Compound, Space group, Functional, Result, expt.
CO2, R-3c, r²SCAN+rVV10, bulk modulus B 11 GPa, "CO2 (I, Pa-3): bulk modulus 6.1 GPa"
tetragonal Hf₂Zn, I4/mmm, r²SCAN, rigidity modulus 65 GPa; Young's modulus 165 GPa, -
orthorhombic iron cobaltite, Imma, r²SCAN+U, E_f -1.43 eV/atom, -
hexagonal ZrRhGa, P-62m, r²SCAN, cell volume per atom 16.9 Å^3/atom, -